DFT results

Within rev-vdW-DF2, the elementary step CH3C(O)2CHC(CH2)O* + * → CH3C(O)2CHC(CH)O* + H* on Ru(10-11) (remark: not checked against measurements) is found to have a ΔE_rxn (species adsorbed separately) of 0.06 eV.